First-principles data

We ran r²SCAN+U on CsGdCoO3 [Cmcm, #63] and found that its formation energy per atom is -2.32 eV atom⁻¹.